First-principles data

* RP Ba4Zr3O10, stress-free: HSE06 on r2SCAN+rVV10 geometries (remark: not checked against measurements) energy relative to 3 perovskite BaZrO3 + 1 rock-salt BaO -207.7 meV per formula unit